Calculated properties

RPBE//r²SCAN+rVV10 run on a-SiO2 surface with OH coverage of 4.1 nm⁻², etch step (*O)3SiF + HF(g) + MeOH(g) → (*O)2SiF2 + *OH + CH3OH(g) (HF breaking the Si-O back bond, with MeOH as the proton's relay), at the Si atom initially bonded to one F (1.58 Å) and three O (1.60, 1.61, 1.63 Å), 1.63 Å bond cleaved, 1.45 nm² surface cell (remark: not checked against measurements; one patch of a glass that a learned potential made; one site of one small amorphous model; the reference surface relaxed to a lower form; the surface is metastable, as it has a lower form) finished: co-adsorption energy of both molecules before reaction (negative if bound) = -0.39 eV, reaction energy (from the separated reactants to the separated products) = -1.24 eV, reaction energy (from the separated reactants to the adsorbed products, before desorption) = -1.43 eV, desorption energy of the gaseous product = 0.19 eV
ωB97M-V//r²SCAN+rVV10 run on amorphous Si3N4 with 4.3 NH2 and 4.3 NH per nm², etch step (*N)3Si(NH2) + HF(g) + HF(g) → (*N)2SiF(NH2) + *NH + HF(g) (HF breaking the Si-N back bond, with a second HF as the proton's relay), initial first coordination shell of one Si: four N neighbors at 1.73, 1.73, 1.79, 1.79 Å, in-plane cell area 1.16 nm² (remark: not checked against measurements; a proton is already shared or passed in the adsorbed state; one patch of a glass that a learned potential made; one site of one small amorphous model; the surface is metastable, as it has a lower form) finished: co-adsorption energy of both molecules before reaction (negative if bound) = -1.63 eV